Simulation summary

Task: estimate the HSE06 on r2SCAN+rVV10 geometries result for an unsupported 8-cation-layer (101) slab cleaved from ferroelectric o-HfO2 (Pca21) (polar axis c, with 1 × (3 O replaced by 2 N) on each face per 36 Å² cell, faces named by its polarization as cut) (remark: not checked against measurements; the film left that phase as it relaxed, and what it became depends on the search; the k-mesh can miss a band edge).
Answer: ionisation energy EI on the P+ side 5.97 eV, ionization energy of the negative polar surface 5.96 eV, EA of the positively polarized surface 1.22 eV, electron affinity (EA) on the face with negative polarisation charge 1.21 eV and calculated E_gap (counting any surface states) 4.74 eV

Q: What does one-shot HSE06 on r2SCAN+rVV10 orbitals and geometries give for a freestanding ZrO2 membrane with (101) faces and 2 cation layers, derived from the tetragonal P42/nmc polymorph (4 oxygen per 45 Å² of each face exchanged for 2 fluorine apiece, indices for lattice parameters 3.6, 3.6 and 5.2 Å) (remark: not checked against measurements; the film left that phase as it relaxed, and what it became depends on the search; the phase may yet survive in DFT; the k-mesh can miss a band edge)?
A: The ionisation potential averaged over the two faces is 10.54 eV, the electron affinity χ (two-surface average) is 4.08 eV and the calculated E_gap (counting any surface states) is 6.45 eV.

Task: estimate the one-shot HSE06 on r2SCAN+rVV10 orbitals and geometries result for a freestanding Hf0.5Zr0.5O2 membrane with (110) faces and 4 cation layers, derived from the tetragonal P42/nmc polymorph (indexed on a 3.6 × 3.6 × 5.2 Å cell, Hf and Zr in alternate planes, in-plane lattice relaxed, with areas as cut, bare, held to its symmetry) (remark: not checked against measurements; keeps its phase only while its symmetry is held; the k-mesh can miss a band edge).
Answer: ionisation potential averaged over the two faces 8.37 eV, electron affinity χ (two-surface average) 3.68 eV and calculated E_gap (counting any surface states) 4.69 eV